Computed values

Compound & Space group & Case & Method & Result \\
\hline
TaWO$_4$ & Cmmm, No. 65 & N-for-O substitution (next to 2 Ta and 1 W), 1 in 16 & GGA-PBEsol & density of states within about 0.4 eV of the Fermi level 0.439 states/eV per atom \\
Mg$_2$CdHgTe$_4$ (010) surface & Cm, No. 8 & 4.7 Å film & HSE06@PBE & ionization energy 6.0 eV \\